First-principles data

Within r²SCAN-D4/SMD//B3LYP-D4, the breaking of the silicon–silicon bond in Si(SiH₃)(SnH₃)(OH)-SiH₃ (a molecular model of SiGeSn) by the F⁻ ion in water (3 extra explicit H2O, [etchant] = 1 M, associative pathway) (remark: this method missed its lab check) is found to have a maximum Gibbs energy rise from the reactants or any minimum to a later transition state at 25 °C of 74.5 kJ/mol and a lg(k/s⁻¹) per bond from Eyring theory at 25 °C and c(etchant) = 1 mol/L of -0.3.